First-principles data

With PBEsol, we obtain for Pd1 Pt3 S4 in Fmmm, orthorhombic a modulus of rigidity (Hill average) of 30.28 GPa, a VRH-averaged elastic modulus E of 84.73 GPa, a highest Γ-point phonon frequency of the simulation cell of 462.9 cm⁻¹, an E$_{mix}$ (ref. PtS and PdS, both P42/mmc) of -0.602 meV/atom, a ν$_{H}$ of 0.399 and a polycrystalline longitudinal elastic wave velocity v$_{l}$ of 4.403 km/s. With PBEsol, we obtain for the (0001) surface of beta-Si3N4 in P63/m (5.8 Å film) a specific surface energy of 2.81 J/m^2. Experimentally, Si3N4 (phase not stated) has a mean surface energy of 1.8 J/m² (clean powder). With PBEsol, we obtain for the (100) surface plane of As2 Cd1 Pb2 in Cmc2$_{1}$, orthorhombic (4.5-Å-thick slab) (remark: doubtful: it includes the strain energy of another functional's geometry) a specific surface energy of 0.45 J/m^2. With r2SCAN, we obtain for the neutral point defect V$_\text{In}$ in ordered Al$_{0.5}$In$_{0.5}$N in R3m, rhombohedral (simulation box of 28 atoms) an average outward relaxation of the first-neighbor shell around the defect of 0.035 Å and a maximum host-atom displacement of 0.196 Å. With RPBE, we obtain for L1₀-ordered AgAu a bulk modulus of 91 GPa. Calculations on the (001) surface plane of rocksalt RbF (17.2-Å-thick slab) with r2SCAN (remark: doubtful: it includes the strain energy of another functional's geometry) yield a specific surface energy of 0.20 J/m^2. With LDA, we obtain for the (010) surface plane of Ge2 Sb2 Te5 in Cm, monoclinic (12.2-Å-thick slab) a calculated electronic band gap of 0.50 eV. Experimentally, bulk Ge2 Sb2 Te5 (amorphous) has an optical gap of 0.7 eV (optical absorption). With PBEsol, we obtain for the neutral point defect V$_\text{Ba}$ in B1 Ba1 F2 In1 O3 in P-62c, hexagonal (simulation box of 48 atoms) a total spin moment m$_{s}$ of the cell of 2 μB and a highest spin magnetic moment among all atomic sites of 0.073 μB. Calculations on I substituting for Se in a sheet of HfSSe (1 in 12) with PBE yield a calculated largest gap near E$_{F}$ of 0.792 eV and a calculated energy gap between occupied and unoccupied states of 0.000 eV. With HSE06@PBE, we obtain for the neutral point defect V$_\text{O}$ (site 3 of 6) in ordered Hf$_{0.25}$Zr$_{0.75}$O$_{2}$ in Pmm2, orthorhombic (simulation box of 24 atoms) a calculated largest gap near E$_{F}$ of 3.457 eV and a calculated energy gap between occupied and unoccupied states of 1.975 eV. With PET-OMAD-S (machine-learned potential), we obtain for the (010) surface plane of O5 Ta2 in Cmmm, orthorhombic (13.0-Å-thick slab) a specific surface energy of 0.76 J/m^2. With RPBE, we obtain for the (0001) surface of InCu3O2 in R-3m (13.1 Å film) (remark: doubtful: it includes the strain energy of another functional's geometry) a specific surface energy of -0.02 J/m^2. Calculations on the (11-20) surface plane of Cd2 Cl1 P1 in R3m, rhombohedral (8.6-Å-thick slab) with revPBE+D3 yield a specific surface energy of 0.35 J/m^2. With PET-OMat-S (machine-learned potential), we obtain for Al1 Mn1 in P4/mmm, tetragonal a volume per atom of 13.3 Å³/atom. With PBE, we obtain for the point defect Ni$_\text{Cu}$ in chalcopyrite CuInS$_{2}$ (site fraction 1/8) a calculated energy gap between occupied and unoccupied states of 0.000 eV. With HSE06@PBE, we obtain for Al1 As1 Ga2 P2 in I-4m2, tetragonal a calculated electronic band gap of 2.14 eV. Calculations on a film, in (001) orientation, of Co1 Pt1 (~9 Å thick ({10-10} of the parent hexagonal lattice)) with PBEsol yield a total magnetic moment per atom of 1.24 μ_B/atom. With PBEsol, we obtain for Ge4 Mg1 Te12 Zn3 in Pm, monoclinic a calculated electronic band gap of 0.00 eV. Calculations on La1 Lu1 O6 Y2 in P3m1, trigonal with PBEsol yield a volume per atom of 13.7 Å³/atom. With rev-vdW-DF2, we obtain for the (10-10) surface of hcp Pb in P63/mmc (14.9 Å film) a calculated electronic band gap of 0.00 eV. Experiment gives bulk Pb (Fm-3m) a band gap of 0 eV (a metal, no gap). With rev-vdW-DF2, we obtain for the point defect In$_\text{W}$ (next to 6 Se) in Se1 Te1 W1 in P-6m2, hexagonal (site fraction 1/8) a unit cell dimension a of 3.506 Å, a cell length c of 13.38 Å, a doped-site bond distance d$_{avg}$, averaged over the 6 nearest neighbours of 2.729 Å and a ΔV/V (per-atom volumes) of 3.572 %. Calculations on the (0001) surface plane of C40 TaSi$_{2}$ (10.9-Å-thick slab) with PBEsol (remark: doubtful: it includes the strain energy of another functional's geometry) yield a specific surface energy of 2.61 J/m^2. With PBE+U, we obtain for the (001) surface of TiO2-II in Pbcn (7.3 Å film) a specific surface energy of 1.33 J/m^2. In the lab, TiO2 (rutile, P42/mnm) shows a mean surface energy of 2.2 J/m² (surface enthalpy). With HSE06@PBE, we obtain for BiSb3Se3Te3 in Pm (remark: doubtful: the step to a band edge, which was taken from another method's bands, may not hold here) a calculated electronic band gap of 0.23 eV.